Computed values

Cu$_2$ZnGeTe$_4$ in I$\bar{4}$, Ca-on-Cu substitution (site 2 of 2), 1-in-8 replacement by hybrid DFT (HSE06) (remark: doubtful: it includes the strain energy of another functional's geometry) => substitution energy -1.23 eV
Hf8MoW3Pb4 in I4/mmm by DFT (r2SCAN) => mean atomic volume 20.4 Å³/atom
BaAu$_2$BiSb (barium gold bismuth antimonide) in P4/nmm, (100) slab, t$_{film}$ = 4.9 Å by DFT (r2SCAN) => nearest-neighbor distance averaged over all atoms 2.834 angstrom, z$_{max}$ − z$_{min}$ of the slab's atomic positions 3.029 angstrom, smallest interatomic separation 2.646 angstrom
Rb$_3$K$_3$Cd$_6$As$_5$P in P31m by HLE17 (remark: doubtful: the gap is so narrow that the bands may be inverted) => hole effective mass (harmonic mean over directions) 0.061 m₀
Ca4RhAu3 in R-3m, (10-10) surface, 5.7 Å film by DFT (r2SCAN) => surface energy 0.77 J/m^2
Pd$_5$SnSi (palladium tin silicide) in P4/mmm, Zn-on-Si substitution, 1-in-4 replacement by DFT (r2SCAN) => DOS near E$_F$ (about ±0.4 eV) 0.252 states/eV per atom
Nb$_2$WSiGe in Pmc2$_1$ by DFT (r2SCAN) => calculated band gap E$_g$ 0.00 eV
Sc$_2$CoSiGe in C2/m, (010) slab, t$_{film}$ = 7.8 Å by DFT (r2SCAN) => surface energy 2.09 J/m^2
Li$_2$MgCd$_3$Sc$_2$Te$_8$ in C2 by DFT (PBEsol) => average distance from Cd to its 4 nearest neighbors 2.820 angstrom, average distance from Mg to its 4 nearest neighbors 2.793 angstrom
Y$_6$AsSe$_5$ in C2/m, (010) slab, t$_{film}$ = 6.0 Å by DFT (r2SCAN) => nearest-neighbor distance averaged over all atoms 2.813 angstrom, z$_{max}$ − z$_{min}$ of the slab's atomic positions 4.215 angstrom, smallest interatomic separation 2.737 angstrom
Sr$_4$Ag$_4$Te$_3$SBr$_4$ in I4mm by BEEF-vdW (remark: doubtful: it includes the strain energy of another functional's geometry) => enthalpy of formation -1.28 eV/atom
γ-MoNi$_3$, (001) slab, t$_{film}$ = 4.4 Å by AM05 => WF 4.68 eV
intermetallic Y$_3$Mg$_2$Ga in C2/m by hybrid DFT (HSE06) => calculated band gap E$_g$ 0.00 eV
ScNb$_2$Si$_2$ (scandium niobium silicide) in P4/mbm, (100) slab, t$_{film}$ = 10.3 Å by DFT (r2SCAN) => DOS near E$_F$ (about ±0.2 eV) 0.761 states/eV per atom
Ti6Ir5 in Cmmm by DFT (PBEsol) => bulk modulus B$_0$ 215 GPa
TaRuCoPt in Pmmm, Mn substituting for Co, 1 in 8 by PET-OMat-S (machine-learned potential) => substitution energy 0.14 eV
Y$_7$Ni$_2$Se$_2$ (yttrium nickel selenide) in Imm2 by AM05 => DOS near E$_F$ (about ±0.4 eV) 0.904 states/eV per atom
intermetallic TaNb$_2$Mn$_3$ in P4/mmm by PET-OMat-S (machine-learned potential) (remark: without LO-TO splitting) => top zone-centre optical mode 299 cm⁻¹
PdAu4In2 in Cmmm, Ag substituting for In, 1 in 8 by DFT (PBEsol) => DOS near E$_F$ (about ±0.4 eV) 0.345 states/eV per atom
Ba$_3$ScTi$_2$O$_9$ (barium scandium titanium oxide) in P$\bar{3}$m1, neutral Ba vacancy defect (site 1 of 2), 30 atoms per supercell, pure elements as reference by DFT (PBEsol) (remark: doubtful) => formation energy 9.32 eV
Ba5Nb4O15 in P-3m1, Sb substituting for Nb (3-fold site), 1 in 4 by SCAN (remark: doubtful: it includes the strain energy of another functional's geometry) => substitution energy 5.84 eV
intermetallic Co$_7$NiCu$_4$ in P3m1 by MACE-MPA-0 (machine-learned potential) => elastic constant C$_{44}$ 54.98 GPa, polycrystalline Poisson's ratio ν (Hill average) 0.316
K2NaYI6 in R3 by hybrid DFT (HSE06) => calculated largest gap near E$_F$ 4.540 eV, calculated HOMO-LUMO energy gap ΔE$_{HL}$ 4.540 eV
intermetallic W$_2$Cr in Cmcm, (001) slab, t$_{film}$ = 8.7 Å by DFT (r2SCAN) => calculated band gap E$_g$ 0.00 eV
Ga$_4$AlP$_4$As in I$\bar{4}$m2 by HSE12 (remark: doubtful) => effective mass of electrons 0.36 m₀
intermetallic NiPd$_2$Zn$_3$ in P4/mmm by SevenNet-0 (machine-learned potential) (remark: doubtful: it relaxed to a cell whose proportions differ from the given one's by over 8%) => bulk modulus B$_0$ 135 GPa
MnFe6Al5 in Cmmm, (010) surface, 6.0 Å film by PBEsol+DMFT => largest long-lived d-shell local moment in the paramagnetic state 2.050 μB, maximum equal-time d-shell moment 2.668 μB
RhTeS$_2$ in R$\bar{3}$m, (11$\bar{2}$0) slab, t$_{film}$ = 7.1 Å by DFT (r2SCAN) => WF 5.11 eV
SrIr$_2$Si$_2$ (strontium iridium silicide) in I4/mmm, neutral antisite Ir on the Si sublattice, 45 atoms per supercell, pure elements as reference by PET-OMat-S (machine-learned potential) => formation energy 1.98 eV
Y$_2$ScN$_3$ (yttrium scandium nitride) in Immm by r2SCAN+SOC (remark: doubtful) => effective mass of electrons 0.22 m₀
Ta2Nb9 in C2/m, neutral Nb vacancy (site 4 of 5), 33-atom cell, Nb-rich by SevenNet-l3i5 (machine-learned potential) => formation energy 2.74 eV
Sc$_3$S$_4$ (scandium sulfide) in Cmmm, P-on-S substitution (4-fold site), dopant: P, 12.5% by DFT (PBEsol) => DOS near E$_F$ (about ±0.4 eV) 0.186 states/eV per atom